First-principles data

Calculations on a (10-10)-oriented surface of Sc4Zn3Si (R-3m) (5.4 Å film) with r2SCAN+D3(BJ) yield a density of states within about 0.2 eV of the Fermi level of 0.929 states/eV per atom.

With PBEsol+D3(BJ), we obtain for a free-standing 2D crystal of InGeTe (R-3m) (1 layer) an energy of formation of -0.04 eV/atom.